First-principles data

Task: estimate the DFT-PBEsol result for a (11-20)-oriented surface of rhombohedral Ca2 Ga2 Sr1 Zn2 in No. 166 (6.7 Å thick film).
Answer: density of states within about 0.2 eV of the Fermi level 0.874 states/eV per atom

Q: What does hybrid DFT (HSE06) give for a (110)-oriented surface of monoclinic Ag1 Se4 Te1 in No. 13 (7.9 Å thick film)?
A: The density of states within about 0.2 eV of the Fermi level is 0.289 states/eV per atom.